Simulation summary

crystal & system & method & remark & log10 of the defect's diffusivity in cm²/s (charge +1, at 100 °C) & log10 of the defect's diffusivity in cm²/s (charge +1, at 200 °C) & log10 of the defect's diffusivity in cm²/s (charge +1, at 300 °C) & log10 of the defect's diffusivity in cm²/s (charge +1, at 400 °C) \\
\hline
interstitial hydrogen in amorphous tin zinc oxide (Sn:Zn = 1:1) & 155-atom cell, configuration 4 & r²SCAN + transition-state theory & a learned potential made the glass; the activation energy is too high, to judge by measurements on In-Ga-Zn oxides & -16.8 & -13.7 & -11.7 & -10.3 \\